First-principles data

SnAu₂MgTe₄ (space group I4̄, no. 82); PET-MAD-S 1.6 (machine-learned potential); E_form: -0.32 eV per atom